First-principles data

crystal & symmetry & system & method & remark & result \\
\hline
lithium niobate-type zinc metagermanate & - & Ni-on-Zn substitution (Ni$_{\mathrm{Zn}}$), substitution level 1/8 & HSE & - & theoretical largest energy gap near the Fermi level 3.394 eV; theoretical HOMO-LUMO gap 3.394 eV; total spin magnetic moment of the cell 2 μ_B; largest single-site spin moment (m$_{max}$) 1.731 μ_B \\
MgYSc$_4$ & #123 & Hf-on-Y substitution (Hf$_{\mathrm{Y}}$), substitution level 1/4 & r²SCAN & - & electronic DOS in a window of about ±0.4 eV centered on the Fermi energy 1.463 states/eV per atom \\
Ca4PdIn & C2/c & (001) surface, 5.6 Å film & rev-vdW-DF2 & - & electron work function 2.5 eV \\
Ca$_2$CdO$_3$ & #71 & - & LDA & doubtful & hole effective mass (harmonic mean over directions) 1.117 m₀ \\
Ti10PtSb5 & I422 & neutral Ti vacancy (15-fold site), 32-atom cell, from the pure elements & GGA-PBEsol & - & defect formation enthalpy ΔH$_f$ 2.0 eV \\
BaLa5Sb6 & C2/m & K substituting for La (site 3 of 3), 1 in 15 & GGA-PBEsol & - & electronic DOS in a window of about ±0.4 eV centered on the Fermi energy 0.605 states/eV per atom \\
Na$_3$Ca$_3$AlSb$_4$ & #186 & neutral Na vacancy defect (Vac$_{\mathrm{Na}}$), periodic cell with 44 atoms & DD-RSH-CAM & - & theoretical largest energy gap near the Fermi level 0.682 eV; largest single-site spin moment (m$_{max}$) 0.068 μ_B \\
VSn4S3Se7 & P3m1 & Sb substituting for Sn (site 2 of 4), 1 in 12 & HSE06+D3(BJ) & doubtful: it includes the strain energy of another functional's geometry & ΔE$_{sub}$ 1.3 eV \\
Nb$_6$Mn$_3$O$_{11}$ & #164 & neutral Nb self-interstitial (Nb$_{\mathrm{i}}$), periodic cell with 40 atoms & PBEsol+DMFT & not the ground state & highest long-lived on-site d-electron moment in the paramagnetic (PM) phase 4.822 μ_B; instantaneous d-shell moment (maximum over sites) 4.840 μ_B \\
MgTiAu$_4$ & #123 & - & HSE12 & - & electronic DOS in a window of about ±0.2 eV centered on the Fermi energy 0.367 states/eV per atom \\
Sn$_3$Ge$_2$Si(100) & #119 & 8.6 Å layer with hydrogen surface passivation & HSEsol & - & theoretical energy gap 1.4 eV \\
Zn$_6$Se$_5$Te(10$\bar{1}$0) & #157 & 12.1 Å slab & LDA & - & conduction band minimum below the vacuum level 4.2 eV \\